First-principles data

## tetragonal AcLa₃(100) surface in I4/mmm, #139
r2SCAN results
surface energy γ: 0.70 J/m2

## tetragonal indium orthovanadate(101) surface in I4₁/amd, #141
r2SCAN results
surface energy γ: 0.75 J/m2

## monoclinic Bi₂Au₂Ba(111̄) surface in P2₁/m, #11
r2SCAN+rVV10 results
surface energy γ: 0.64 J/m2

## monoclinic silicon(IV) sulfide(100) surface in P2₁/c, #14
r2SCAN+rVV10 results
surface energy γ: 0.12 J/m2

## orthorhombic dititanium nitride(023) surface in Cmcm, #63
PBEsol results
surface energy γ: 2.07 J/m2

## hexagonal AlCuTm(0001) surface in P6̄2m, #189
r2SCAN results
surface energy γ: 1.66 J/m2

## BaB4S7 in Pmn21, (110) surface
r2SCAN results
surface energy γ: 0.43 J/m2

## tetragonal Zr₃MgN₄(100) surface in I4/mmm, #139
r2SCAN+rVV10 results
surface energy γ: 1.79 J/m2

## half-Heusler BiNiZr(331) surface, no spin
r2SCAN+rVV10 results
surface energy γ: 1.16 J/m2

## CaAl2Se2S2 in Cccm, (011) surface
r2SCAN+rVV10 results
surface energy γ: 0.32 J/m2

## cubic SnMn₃(221) surface in Pm3̄m, #221
r2SCAN results
surface energy γ: 1.25 J/m2

## Cu6SnWS8 in P-4m2, (201) surface
r2SCAN results
surface energy γ: 0.44 J/m2

## monoclinic Al₂Mn₂As(201) surface in C2/m, #12
r2SCAN results
surface energy γ: 1.08 J/m2

## orthorhombic AlY₂Ge₃(103) surface in Pnma, #62
r2SCAN results
surface energy γ: 0.94 J/m2

## monoclinic Ga₁₅PtGe₄Sb₈Te₄(101̄) surface in Cm, #8
r2SCAN+rVV10 results
surface energy γ: 0.69 J/m2

## triclinic Cd₁₂RhAs₂₃(13̄0) surface in P1, #1
r2SCAN+rVV10 results
remark: may be polar
surface energy γ: 0.65 J/m2

## orthorhombic Mg₅Se₄S(010) surface in Immm, #71
r2SCAN+rVV10 results
surface energy γ: 0.53 J/m2

## tetragonal Nb₃B₂(310) surface in P4/mbm, #127
r2SCAN results
surface energy γ: 3.39 J/m2

## cubic Pt₅AgSe₈(211) surface in F4̄3m, #216
r2SCAN results
surface energy γ: 0.64 J/m2

## Er3CuGa2Al3 in P-62m, (20-21) surface
r2SCAN results
surface energy γ: 1.46 J/m2

## trigonal SnAg₂BaS₄(101̄2) surface in P3₁21, #152
r2SCAN results
surface energy γ: 0.46 J/m2

## triclinic MgCuP₂O₇(011) surface in P1̄, #2
r2SCAN+U+rVV10 results
surface energy γ: 0.83 J/m2

## tetragonal Co₈LaSi₅(112) surface in I4/mcm, #140
r2SCAN results
surface energy γ: 2.06 J/m2

## trigonal Ti₈RhLa₇Sb₈O₄₈(112̄0) surface in P312, #149
r2SCAN results
remark: perhaps lowered by a distortion
surface energy γ: 1.71 J/m2